Ca5Pd4Ag (P4/mmm), (110) surface, 7.4 Å film / HSE12s / vacuum work function 3.17 eV
monoclinic Au1 Cu2 Pd2 (C2/m), (0 0 1) face, 4.3 Å thin film / r²SCAN / vacuum work function 4.65 eV
PdAu3Sn6 (P3m1), (11-20) surface, 6.8 Å film / r²SCAN / vacuum work function 4.41 eV
Al1 Hf1, (110) thin film, about 12 Å thick, with tantalum in place of the outermost hafnium / rev-vdW-DF2 / vacuum work function 4.15 eV